Calculated properties

Ti$_2$PBr (space group P$\bar{6}$m2, no. 187), (0001) plane strained biaxially by +2%
functional: DFT-PBE
computed electronic band gap: 0.00 eV